Computed values

[GGA-PBE] RuBe3 (space group Pm-3m): density = 5.58 g/cm³, energy above competing phases = 47 meV/atom, cohesive energy = 4.76 eV/atom, states at Fermi level = 0.49 per eV per atom
[optB88-vdW] Nb2BTe2 (space group P-3m1): density = 7.21 g/cm³, states at Fermi level = 1.05 per eV per atom
[r²SCAN+rVV10] LiAgO2 (space group Pnma): density = 5.20 g/cm³, energy above competing phases = 67 meV/atom, cohesive energy = 3.48 eV/atom
[r²SCAN+rVV10] AuCl (space group I41/amd): density = 7.95 g/cm³, energy above competing phases = 10 meV/atom, cohesive energy = 2.87 eV/atom; vs experimental value: density 7.6 g/cm³, cohesive energy 526 kJ/mol (heats of formation)